First-principles data

1. Sr$_2$Zn$_3$O$_5$ (Immm, No. 71): HSE06 hybrid DFT formation energy per atom -1.94 eV atom⁻¹